DFT results

With HSE, we obtain for Al on Si's site next to interstitial Ni in diamond cubic Si (space group Fd-3m) (charge 0, spin 1/2, about Cs symmetry, nucleus: Si with 4 Si at 2.34 to 2.36 Å, 4.48 Å from the atom with the most spin, mean of 2 alike) (remark: rough, as it's sensitive to the k-mesh; the isotropic part lacks core polarization) a smallest-magnitude principal value of the ²⁹Si hyperfine tensor of -4.50 MHz, an intermediate-magnitude principal value of the ²⁹Si hyperfine tensor of -5.22 MHz and a largest-magnitude principal value of the ²⁹Si hyperfine tensor of -10.4 MHz.